Simulation summary

At the DFT (r2SCAN) level, orthorhombic ZnB6N6 (space group Pmm2, no. 25) shows a net spin moment of 0.00 μB per atom.
At the hybrid DFT (HSE06) level, tetragonal Ba2MgH2O2 (space group I4/mmm, no. 139) shows a net spin moment of 0.00 μB per atom.
At the r2SCAN+U level, monoclinic Sr3CuO2(O2)2 (space group P21/c, no. 14) shows a net spin moment of 0.00 μB per atom.
At the DFT (r2SCAN) level, orthorhombic BeGeN2 (space group Pbam, no. 55) shows a net spin moment of 0.00 μB per atom.
At the DFT (r2SCAN) level, rhombohedral ScHf6Sn2N6 (space group R-3m, no. 166) shows a net spin moment of 0.00 μB per atom.
At the DFT (r2SCAN) level, tetragonal ordered ScAs0.5P0.5 (space group I41/amd, no. 141) shows a net spin moment of 0.00 μB per atom.
According to r2SCAN+U+rVV10, monoclinic Ni3(HNO3)2(NO3)6 (space group P21/c, no. 14) (remark: the magnetic order is undecided) has a net spin moment of 0.16 μB per atom.
At the DFT (r2SCAN) level, orthorhombic Rb2Ti2O5 (space group Pbam, no. 55) shows a net spin moment of 0.00 μB per atom.
According to r2SCAN+rVV10, Ba2CaB2N4 (space group Cmmm) has a net spin moment of 0.00 μB per atom.
At the hybrid DFT (HSE06) level, orthorhombic LuSeI (space group Pmmn, no. 59) shows a net spin moment of 0.00 μB per atom.
At the DFT (r2SCAN) level, trigonal NiIrSb2 (space group P-3m1, no. 164) shows a net spin moment of 0.00 μB per atom.
According to HSE06+D3, CsKWS4 (space group Pnma) has a net spin moment of 0.00 μB per atom.
According to DFT-PBEsol, Sr3GeO5 (space group Pa-3) has a net spin moment of 0.00 μB per atom.
According to r2SCAN+U, orthorhombic Mg2NiO4 (space group Cmmm, no. 65) has a net spin moment of 0.00 μB per atom.
At the DFT (r2SCAN) level, trigonal Na4CaOs3O12 (space group P3, no. 143) shows a net spin moment of 0.00 μB per atom.
At the DFT (r2SCAN) level, trigonal Hf2O (space group P-3m1, no. 164) shows a net spin moment of 0.00 μB per atom.
At the DFT (r2SCAN) level, orthorhombic BeGaAl2GeN5 (space group C2221, no. 20) shows a net spin moment of 0.00 μB per atom.
According to DFT (r2SCAN), rhombohedral Hf2ZrNbWC5 (space group R3m, no. 160) has a net spin moment of 0.00 μB per atom.
At the r2SCAN+rVV10 level, trigonal Hf19C16As4 (space group P-3m1, no. 164) shows a net spin moment of 0.00 μB per atom.
At the DFT (r2SCAN) level, tetragonal MgPd2Ga (space group P4/mmm, no. 123) shows a net spin moment of 0.00 μB per atom.
At the r2SCAN+U level, triclinic FeVO4 (space group P-1, no. 2) shows a net spin moment of 0.00 μB per atom.
According to DFT (r2SCAN), rhombohedral Al2GeSe (space group R-3m, no. 166) has a net spin moment of 0.00 μB per atom.
At the DFT (r2SCAN) level, orthorhombic Pd9Be7Al2 (space group Cmmm, no. 65) shows a net spin moment of 0.00 μB per atom.
According to DFT (r2SCAN), monoclinic ZnIn2GeN4 (space group Pc, no. 7) has a net spin moment of 0.00 μB per atom.
At the r2SCAN+U level, tetragonal MoSiO5 (space group P4/n, no. 85) shows a net spin moment of 0.00 μB per atom.
According to r2SCAN+rVV10, orthorhombic RbGa2Al5O2N6 (space group Cmc21, no. 36) has a net spin moment of 0.00 μB per atom.
According to r2SCAN+rVV10, monoclinic Cu4Al4Si7Se18 (space group C2, no. 5) has a net spin moment of 0.00 μB per atom.
At the DFT (r2SCAN) level, Nb3Ru4Al8 (space group Fm-3m) shows a net spin moment of 0.00 μB per atom.
At the r2SCAN+rVV10 level, orthorhombic SbB3O6 (space group P212121, no. 19) shows a net spin moment of 0.00 μB per atom.
According to DFT (r2SCAN), tetragonal Zr4Se5 (space group I4/m, no. 87) has a net spin moment of 0.00 μB per atom.
At the DFT (r2SCAN) level, orthorhombic Co2Ge (space group Pnma, no. 62) shows a net spin moment of 0.57 μB per atom.
According to DFT (r2SCAN), K3TaO4 (space group Pnma) has a net spin moment of 0.00 μB per atom.